## PtCuAl2 (P-3m1)
EAM (force field) results
cell volume per atom: 16.7 Å³ per atom

## ordered Sn₀.₅Si₀.₁₂₅Ge₀.₃₇₅ (Cm), +1.5% biaxial strain in the (001) plane
DFT-PBEsol results
cell volume per atom: 28.6 Å³ per atom

## ordered Sn₀.₁₂₅Ge₀.₁₂₅Si₀.₇₅ (P-42m), at 6 GPa
DFT-PBEsol results
cell volume per atom: 20.5 Å³ per atom

## ScInGa2N4 (Pm), +4.5% uniaxial strain along [100]
MACE-MPA-0 (machine-learned potential) results
cell volume per atom: 13.7 Å³ per atom

## Ba₂O₆SnTi (Amm2), -1.5% uniaxial strain along [010]
DFT-PBEsol results
cell volume per atom: 13.4 Å³ per atom

## AuC₂CsN₂ (R-3)
MACE-MPA-0 (machine-learned potential) results
cell volume per atom: 29.2 Å³ per atom

## Ag₂BKN₂ (I4/mmm)
PET-OMat-S (machine-learned potential) results
cell volume per atom: 15.5 Å³ per atom

## BiSbSeTe2 (R3m)
PET-MAD-S 1.6+D3(BJ) (machine-learned potential) results
cell volume per atom: 31.7 Å³ per atom